DFT results

With LDA, we obtain for orthorhombic CaMg2Co in Cmcm (remark: doubtful: it includes the strain energy of another functional's geometry) a formation energy of 0.1 eV/atom.
With SCAN, we obtain for HfNb2MoAs4 in Pmm2 (remark: doubtful: it includes the strain energy of another functional's geometry) a formation energy of -0.7 eV/atom.